First-principles data

| Compound | Theory | Pt-O distance (new bond in the first product) [Å] | Pt-O Mayer bond order (new bond in the first product) | Hirshfeld charge on the Pt in the first product [e] | H-C distance (new bond in the second product) [Å] | H-C Mayer bond order (new bond in the second product) |
|---|---|---|---|---|---|---|
| gas-phase protolysis Pt(CH3)3Cp + CH3C(O)OH → Pt(CH3C(O)O)(CH3)2Cp + CH4 | ωB97X-D3(BJ) | 2.03 | 0.65 | 0.56 | 1.10 | 1.00 |